Calculated properties

## HI(a) → H(a) + I(a) on the (321) face of molybdenum precovered with iodine at 6.3 atoms/nm², 1.11 nm² surface supercell
rev-vdW-DF2 results
remark: this method missed its lab check on clean surfaces' barriers; any barrier to entering the layer is left out
transition-state energy referenced to the vapour-phase reactant: -0.42 eV

## Ru(acac)3* ⟶ Ru(acac)2* + acac* over Ru(101̄5) at a precoverage of 4.1 CH₃ nm⁻², 1.69 nm² cell, acac: acetylacetonate
RPBE//rev-vdW-DF2 results
remark: any barrier to entering the layer is left out
transition-state energy referenced to the vapour-phase reactant: 2.74 eV

## bond-breaking step (CH₃)₃CNH₂* → CH₃C(CH₂)(CH₃)NH₂* + hydrogen adatom on rhodium (111) with a preadsorbed CH₂CHCH₂ density of 3.0 nm⁻², 1.01 nm² surface supercell
r2SCAN+rVV10//rev-vdW-DF2 results
remark: the same calculation in rev-vdW-DF2 missed its lab check on clean surfaces' barriers; any barrier to entering the layer is left out; the slab's lower magnetic state isn't used
transition-state energy referenced to the vapour-phase reactant: -0.08 eV